{"formula": "one Pt atom on free-standing monolayer InSe with one Se vacancy in the upper face", "xc": "HSE06+rVV10 on r2SCAN+rVV10 geometries", "remark": "not checked against measurements", "barrier to pass through the sheet from its deepest site [eV]": 3.31}
{"formula": "amorphous InGaZnO_x (In/Ga/Zn molar ratio 1/1/4)", "case": "O atom (bonded to 1 In, 1 Ga and 1 Zn; to 1 In, 1 Ga and 2 Zn without the defect; 3.41 Å from the defect) at interstitial H (charge -1; as H on metal; nearest metals Zn at 1.7 Å, In at 1.9 Å, Zn at 2.5 Å, In at 2.9 Å and Zn at 3.2 Å)", "xc": "r2SCAN", "remark": "such values missed their lab check; a learned potential made the glass; usually not the lowest form at this charge", "quadrupole coupling C_Q of ¹⁷O [MHz]": 4.11, "field-gradient asymmetry η": 0.15}